ferroelectric Pca2_1 Hf0.5Zr0.5O2(001) film sandwiched between O-terminated IrO2(100) electrodes under short-circuit conditions, 8 cation planes thick, ordered alloy, rutile IrO2 strained to fit the film, abrupt single-domain model, polarization counted from cubic fluorite, with 1/2 O removed and 1/2 F added for each outermost cation at its top interface, at the bottom electrode by LDA on r²SCAN+rVV10 geometries (remark: the same calculation in r2SCAN+rVV10 missed its lab check; an electrode reconstructed; includes any change in the interface's bonding) => Φn(P away from electrode) − Φn(P toward electrode) 1.93 eV
metal-ferroelectric-metal stack of (111)-oriented Pca2_1 Hf0.5Zr0.5O2 and Rh(111) electrodes at zero bias, 6 cation planes thick, ordered alloy, fcc Rh strained to fit the film, abrupt single-domain model, polarization counted from cubic fluorite, with 1 O removed for each outermost cation at its top interface, at the top electrode by r²SCAN+rVV10 (remark: this method missed its lab check; includes any change in the interface's bonding) => Φn(P away from electrode) − Φn(P toward electrode) 0.30 eV, effective interfacial screening length 0.043 angstrom
ferroelectric Pca2_1 Hf0.5Zr0.5O2(001) film sandwiched between Ti-terminated TiN(111) electrodes under short-circuit conditions, 8 cation planes thick, ordered alloy, at +1% biaxial strain, rock-salt TiN strained to fit the film, abrupt single-domain model, polarization counted from cubic fluorite by TASK on r²SCAN+rVV10 geometries (remark: the same calculation in r2SCAN+rVV10 missed its lab check; includes any change in the interface's bonding) => Φn(P away from electrode) − Φn(P toward electrode) 0.22 eV
MFM capacitor at 0 V (ferroelectric: Pca21 ZrO2 (001), both electrodes: Si-terminated NiSi2 (001)), 8-cation-layer film, CaF2-type NiSi2 electrodes strained to the film's lattice, monodomain, sharp interfaces, polarization referenced to the cubic fluorite phase by PBEsol on r²SCAN+rVV10 geometries (remark: the same calculation in r2SCAN+rVV10 missed its lab check; the electrode is strained by up to 5.8%; an electrode reconstructed; includes any change in the interface's bonding) => Φn(P away from electrode) − Φn(P toward electrode) -0.01 eV
a shorted capacitor of wurtzite GaN (0001) between RuO2-ended SrRuO3(001) electrodes, 8 cation planes thick, cubic perovskite SrRuO3 strained to fit the film, single domain by r²SCAN+rVV10 (remark: this method missed its lab check; an electrode reconstructed; an interface reacted; includes any change in the interface's bonding) => Φn(P away from electrode) − Φn(P toward electrode) 1.23 eV, effective interfacial screening length 0.043 angstrom
orthorhombic (Pca2_1) Hf0.5Zr0.5O2(001) ferroelectric capacitor with Mo(110) electrodes at zero bias, 8 cation planes thick, ordered alloy, bcc Mo strained to fit the film, abrupt single-domain model, polarization counted from cubic fluorite, with Ta in place of the metal of the electrode's first plane at its top interface, at the bottom electrode by PBEsol on r²SCAN+rVV10 geometries (remark: the same calculation in r2SCAN+rVV10 missed its lab check; includes any change in the interface's bonding) => Φn(P away from electrode) − Φn(P toward electrode) 0.04 eV
tetragonal P4mm PbZr0.5Ti0.5O3(001) ferroelectric capacitor with Pd(001) electrodes under short-circuit boundary conditions, 17 cation layers thick, (Zr,Ti)O2-terminated, ordered alloy, fcc Pd electrodes strained to the film, abrupt single-domain model by r²SCAN+rVV10 (remark: this method missed its lab check; sensitive to spin; includes any change in the interface's bonding) => Φn(P away from electrode) − Φn(P toward electrode) 1.18 eV, effective interfacial screening length 0.070 angstrom
a shorted capacitor of tetragonal (P4mm) PbZr0.5Ti0.5O3 (001) between SrO-ended SrVO3(001) electrodes, 17 cation planes thick, ending in (Zr,Ti)O2, ordered alloy, cubic perovskite SrVO3 strained to fit the film, abrupt single-domain model by PBEsol on r²SCAN+rVV10 geometries (remark: the same calculation in r2SCAN+rVV10 missed its lab check; sensitive to spin; carriers spilled into the film in r2SCAN+rVV10, so barriers and fields reflect a pinned band edge, not the interface; includes any change in the interface's bonding) => Φn(P away from electrode) − Φn(P toward electrode) 1.67 eV
ferroelectric Pca2_1 Hf0.5Zr0.5O2(001) film sandwiched between N-terminated ZrN(111) electrodes under short-circuit conditions, thickness: 8 cation planes, alloy: ordered, electrodes: ZrN (B1) strained to the film, model: abrupt single-domain, P reference: cubic fluorite by r²SCAN+rVV10 (remark: this method missed its lab check; the electrode is strained by up to 6.7%; an electrode reconstructed; includes any change in the interface's bonding) => Φn(P away from electrode) − Φn(P toward electrode) -0.49 eV, effective interfacial screening length -0.036 angstrom
shorted MFM stack of RuAl(110)/o-ZrO2(001) (Pca21)/RuAl(110), film: 8 cation layers, single domain, electrodes: CsCl-type RuAl strained to film, interfaces: abrupt, polarization reference: cubic fluorite by PBEsol on r²SCAN+rVV10 geometries (remark: the same calculation in r2SCAN+rVV10 missed its lab check; includes any change in the interface's bonding) => Φn(P away from electrode) − Φn(P toward electrode) -0.39 eV
shorted parallel-plate capacitor made of (0001)-oriented WZ Al0.67Sc0.33N and (111)-oriented, titanium-terminated TiN electrodes, 8 cation planes thick, ordered alloy with zigzag chains of the rarer cation, rock-salt TiN strained to fit the film, abrupt single-domain model, with W in place of the metal of the electrode's first plane at its top interface, at the bottom electrode by PBEsol with a finer k-mesh on r²SCAN+rVV10 geometries (remark: the same calculation in r2SCAN+rVV10 missed its lab check; the electrode is strained by up to 5.6%; an electrode reconstructed; includes any change in the interface's bonding) => Φn(P away from electrode) − Φn(P toward electrode) -0.92 eV
ferroelectric Pca2_1 Hf0.5Zr0.5O2(001) film sandwiched between O-terminated RuO2(100) electrodes under short-circuit conditions, 8 cation planes thick, ordered alloy, rutile RuO2 strained to fit the film, abrupt single-domain model, polarization counted from cubic fluorite, with 1/2 O removed and 1/2 F added for each outermost cation at its top interface, at the top electrode by PBEsol on r²SCAN+rVV10 geometries (remark: the same calculation in r2SCAN+rVV10 missed its lab check; an electrode reconstructed; sensitive to spin; includes any change in the interface's bonding) => Φn(P away from electrode) − Φn(P toward electrode) 0.83 eV
ferroelectric Pca2_1 ZrO2(001) film sandwiched between Ti-terminated TiN(111) electrodes under short-circuit conditions, 8 cation planes thick, rock-salt TiN strained to fit the film, abrupt single-domain model, polarization counted from cubic fluorite, with 1/2 F added for each outermost cation at its top interface, at the top electrode by LDA on r²SCAN+rVV10 geometries (remark: the same calculation in r2SCAN+rVV10 missed its lab check; a band edge is near the Fermi level in r2SCAN+rVV10, so carriers may spill into the film; electrons in the film probably pin an interface's barrier; includes any change in the interface's bonding) => Φn(P away from electrode) − Φn(P toward electrode) -0.08 eV
shorted parallel-plate capacitor made of (0001)-oriented WZ ZnO and (111)-oriented, tantalum-terminated TaC electrodes, single-domain model, film thickness of 8 cation planes, TaC (rock salt) epitaxially strained to the film by LDA on r²SCAN+rVV10 geometries (remark: the same calculation in r2SCAN+rVV10 missed its lab check; an interface reacted; sensitive to the k-mesh; carriers spilled into the film in r2SCAN+rVV10, so barriers and fields reflect a pinned band edge, not the interface; includes any change in the interface's bonding) => Φn(P away from electrode) − Φn(P toward electrode) -0.74 eV
MFM capacitor at 0 V (ferroelectric: Pca21 Hf0.5Zr0.5O2 (001), both electrodes: Si-terminated CoSi2 (001)), 8 cation planes thick, ordered alloy, fluorite-type CoSi2 strained to fit the film, abrupt single-domain model, polarization counted from cubic fluorite, with 1/2 N added for each outermost cation at its top interface, at the bottom electrode by TASK on r²SCAN+rVV10 geometries (remark: the same calculation in r2SCAN+rVV10 missed its lab check; the electrode is strained by up to 5.1%; includes any change in the interface's bonding) => Φn(P away from electrode) − Φn(P toward electrode) -0.11 eV
short-circuited capacitor of tetragonal P4mm BaTiO3(001) with VN(001) electrodes, 16 cation planes thick, ending in TiO2 below and BaO above, rock-salt VN strained to fit the film, abrupt single-domain model, at the top electrode by LDA on r²SCAN+rVV10 geometries (remark: the same calculation in r2SCAN+rVV10 missed its lab check; carriers spilled into the film in r2SCAN+rVV10, so barriers and fields reflect a pinned band edge, not the interface; includes any change in the interface's bonding) => Φn(P away from electrode) − Φn(P toward electrode) -0.35 eV
orthorhombic (Pca2_1) HfO2(111) ferroelectric capacitor with Ru(0001) electrodes at zero bias, 6 cation planes thick, hcp Ru strained to fit the film, abrupt single-domain model, polarization counted from cubic fluorite, with 1/2 F added for each outermost cation at its top interface, at the bottom electrode by RPBE on r²SCAN+rVV10 geometries (remark: the same calculation in r2SCAN+rVV10 missed its lab check; includes any change in the interface's bonding) => Φn(P away from electrode) − Φn(P toward electrode) -0.16 eV
slab of hexagonal wurtzite Al0.75Y0.25N(0001) in contact on both sides with the (0001) surface of short-circuited hafnium electrodes, 8 cation layers thick, ordered alloy with zigzag minority-cation chains, hcp Hf strained to match the film, single domain by PBEsol with a finer k-mesh on r²SCAN+rVV10 geometries (remark: the same calculation in r2SCAN+rVV10 missed its lab check; the electrode is strained by up to 5.0%; an interface reacted; a band edge may be pinned at the Fermi level; includes any change in the interface's bonding) => Φn(P away from electrode) − Φn(P toward electrode) -0.57 eV
orthorhombic (Pca2_1) ZrO2(111) ferroelectric capacitor with Ru(0001) electrodes at zero bias, 6 cation planes thick, hcp Ru strained to fit the film, abrupt single-domain model, polarization counted from cubic fluorite, with 1/2 F added for each outermost cation at its top interface, at the bottom electrode by LDA on r²SCAN+rVV10 geometries (remark: the same calculation in r2SCAN+rVV10 missed its lab check; rough, as the potential in the film isn't linear; includes any change in the interface's bonding) => Φn(P away from electrode) − Φn(P toward electrode) -0.14 eV
wurtzite-phase AlN(0001) layer between two palladium (001) contacts held at the same potential, 8-cation-layer film, fcc Pd electrodes strained to the film's lattice, monodomain, sharp interfaces by LDA on r²SCAN+rVV10 geometries (remark: the same calculation in r2SCAN+rVV10 missed its lab check; includes any change in the interface's bonding) => Φn(P away from electrode) − Φn(P toward electrode) 0.46 eV
wurtzite-phase Zn0.67Mg0.33O(0001) layer between two copper (111) contacts held at the same potential, thickness 8 cation planes, cation-ordered alloy (zigzag chains of the less abundant cation), fcc-Cu strained in plane to the ferroelectric, atomically sharp interfaces, monodomain by PBEsol on r²SCAN+rVV10 geometries (remark: the same calculation in r2SCAN+rVV10 missed its lab check; a band edge is near the Fermi level in r2SCAN+rVV10, so carriers may spill into the film; includes any change in the interface's bonding) => Φn(P away from electrode) − Φn(P toward electrode) -0.29 eV
short-circuited HfN(001)/Hf0.5Zr0.5O2(001)/HfN(001) heterostructure with Hf0.5Zr0.5O2 in the polar orthorhombic phase (Pca2_1), thickness: 8 cation planes, alloy: ordered, electrodes: HfN (B1) strained to the film, model: abrupt single-domain, P reference: cubic fluorite by PBEsol on r²SCAN+rVV10 geometries (remark: the same calculation in r2SCAN+rVV10 missed its lab check; includes any change in the interface's bonding) => Φn(P away from electrode) − Φn(P toward electrode) 0.93 eV
orthorhombic (Pca2_1) ZrO2(001) ferroelectric capacitor with Mo(110) electrodes at zero bias, 8 cation planes thick, bcc Mo strained to fit the film, abrupt single-domain model, polarization counted from cubic fluorite, with 1/2 O removed and 1/2 N added for each outermost cation at its top interface, at the top electrode by PBEsol on r²SCAN+rVV10 geometries (remark: the same calculation in r2SCAN+rVV10 missed its lab check; includes any change in the interface's bonding) => Φn(P away from electrode) − Φn(P toward electrode) 0.55 eV
ferroelectric Pca2_1 Hf0.5Zr0.5O2(001) film sandwiched between Ta-terminated TaN(111) electrodes under short-circuit conditions, 8 cation planes thick, ordered alloy, rock-salt TaN strained to fit the film, abrupt single-domain model, polarization counted from cubic fluorite, with 1/2 O removed for each outermost cation at its top interface, at the top electrode by PBEsol with a finer k-mesh on r²SCAN+rVV10 geometries (remark: the same calculation in r2SCAN+rVV10 missed its lab check; an electrode reconstructed; includes any change in the interface's bonding) => Φn(P away from electrode) − Φn(P toward electrode) 0.60 eV